DFT results

Q: What does RPBE ΔSCF on r²SCAN+rVV10 geometries give for a C atom (bonded to 2 H, N and C; one of 6 alike) of gaseous tris(diethylamido)aluminium (Al(NEt2)3) (gas phase, single molecule) (remark: its lab check passed, but lacked some of these elements)?
A: The core-level C 1s binding energy (from the vacuum level, calibrated to one measured line) is 290.75 eV and the core-level C 1s binding-energy shift (relative to C bonded to 4 H in gaseous CH4) is -0.09 eV.

Q: What does ωB97M-V/C-PCM//B3LYP-D4 give for the reaction H2O + Si(OH)3(OHf(OH)3) → Si(OH)4 + Hf(OH)4 in aqueous solution (1 M undissociated species in pure water, implicit solvent only) (remark: checked against only a few measurements)?
A: The Gibbs energy of reaction at 25 °C is 15.5 kJ/mol.